Calculated properties

DFT-PBE predicts that PrLiOSe [P4/nmm] (remark: 4f levels left out) has a theoretical E_g^dir of 2.68 eV.